Q: What does harmonic transition-state theory on optB88-vdW//rev-vdW-DF2 give for the reaction Ru(C6H6)(chd)* → Ru(cyclo[CH2CHCHCHCHCH])(C6H6)* + H* on Ru(0001) precovered with 7.5 O per nm² (1.59 nm² cell, chd: 1,3-cyclohexadiene) (remark: the same calculation in rev-vdW-DF2 missed its lab check on clean surfaces' barriers; may be too fast, as any rise to the separated fragments isn't counted)?
A: The lg(k$_{fwd}$/s⁻¹) at 200 °C is 2.3, the lg(k$_{fwd}$/s⁻¹) at 300 °C is 4.2 and the lg(k$_{fwd}$/s⁻¹) at 400 °C is 5.5.